Crystal, Symmetry, System, Theory, Remark, Result, lab value
CoAl3, Pm-3m, "(111) surface, 8.7 Å film", MEAM (force field), -, surface energy 1.15 J m⁻², -
MgZnF4, Cmmm, "Al substituting for Zn, under -2% of biaxial strain in the (001) plane ({001} on the underlying tetragonal axes), 1 in 4", SevenNet-0 (machine-learned potential), -, substitution energy E_sub -2.70 eV, -
Sr2Pb3, P4/mbm, "(100)-oriented surface, film thickness 12.6 Å", DFT (PBE), -, work function φ 3.09 eV, -
RuPdGe2, P21, "(100) surface, 9.8 Å film", DFT (PBEsol), -, electron affinity χ 4.36 eV, -
InGaSSe, Pm, -, PBE+D3(BJ), -, volume 25.3 Å3/atom, -
Hf4S4Te3Se, -, freestanding sheet, DFT (PBEsol), -, ΔHf -1.25 eV/atom, -
ZnI2, -, "substitutional S on the I site (S_I) in a sheet, 1/24 substitution", DFT-LDA, -, total spin moment ms of the cell 1 μ_B; maximum local spin moment 0.632 μ_B, -
Fe6Co5Ni, Pmmm, -, EAM (force field), -, isotropic shear modulus μ (Hill approximation) 63.65 GPa; polycrystalline Young's modulus (Hill) 170.5 GPa; νH 0.340, -
In2AlP2As, P3m1, "(11-20)-oriented surface, film thickness 6.2 Å", HSE06@PBE, -, computed lowest direct band-gap energy E_dir 1.483 eV, -
FeB-type MnB, -, -, r2SCAN meta-GGA, -, electronic density of states near the Fermi level (within about 0.2 eV) 0.212 states/eV per atom; spin polarization around the Fermi energy -10.42 %; maximum local spin moment 2.220 μ_B, -
CrTiS4, Cmmm, "neutral Ti vacancy, 24-atom cell, from the pure elements", PET-OMat-S (machine-learned potential), -, energy of formation 6.10 eV, -
HfZrO4, I-4m2, "(100) surface, 4.0 Å film", HSE06@PBE, -, electron affinity χ 2.29 eV, -
NaLi3Cu4O4, Imm2, -, DFT (PBEsol), -, electron band mass 0.65 m₀, -
In4GaSb5, I-4m2, "(100) surface, 4.6 Å film", DFT (PBE), -, electron affinity χ 4.02 eV, -
CrB-type NiB, -, "(001)-oriented surface, film thickness 7.4 Å", DFT-LDA, -, surface energy 3.09 J m⁻², -
monoclinic ZrO2, P21/c, "neutral O vacancy (3-fold site), 24-atom cell, Zr-rich", DFT-LDA, doubtful: it includes the strain energy of another functional's geometry, energy of formation 1.01 eV, -
Pd2Ni2SiGe3, Pm, "substitutional Mn on the Ni site (Mn_Ni) (next to 4 Ge, 4 Pd and 2 Si), ε_biaxial = +3%, strain plane (001) in the ordered-cell basis, Mn doping level 25%", DFT (PBE), -, electronic density of states near the Fermi level (within about 0.4 eV) 0.383 states/eV per atom; spin polarization around the Fermi energy -21.39 %; total spin moment ms of the cell 2.325 μ_B; maximum local spin moment 2.337 μ_B, -
body-centered cubic Ta, -, "(110)-oriented surface, film thickness 13.9 Å", DFT (PBEsol), -, surface energy 2.58 J m⁻², "Ta (bcc, Im-3m): mean surface energy = 2.8 J/m²"
hexagonal NiTe, -, "neutral vacant Ni site (Va_Ni), 32-site supercell, μ_Ni at the Ni-rich limit", r2SCAN meta-GGA, doubtful: it includes the strain energy of another functional's geometry, energy of formation -0.21 eV, -
WMo6, C2/m, -, DFT (PBE), -, unit cell dimension a 18.19 Å; length of lattice vector b 4.475 Å; unit cell dimension c 2.743 Å; mass per unit volume 11.36 g cm⁻³; mean distance to the closest neighbouring atom 2.739 Å; lattice angle β of the conventional cell 95.80 deg, -
ordered W0.5Mo0.5N, P63/mmc, "(11-20)-oriented surface, film thickness 4.2 Å", DFT-LDA, -, electronic density of states near the Fermi level (within about 0.2 eV) 0.475 states/eV per atom, -
ordered GaP0.2As0.8, Cm, "neutral vacant As site (Va_As) (site 1 of 4), 30-atom supercell", DFT-LDA, doubtful, total spin moment ms of the cell 0.000 μ_B; maximum local spin moment 0.000 μ_B, -
Li6AsPO8, Pm, -, MACE-MPA-0+D3(BJ) (machine-learned potential), -, bulk modulus B0 77 GPa, -
cubic Laves phase HfZn2, -, "substitutional Ti on the Hf site (Ti_Hf), 1/8 substitution", r2SCAN meta-GGA, -, electronic density of states near the Fermi level (within about 0.4 eV) 0.651 states/eV per atom; spin polarization around the Fermi energy 9.14 %; total spin moment ms of the cell 0.890 μ_B; maximum local spin moment 1.532 μ_B, -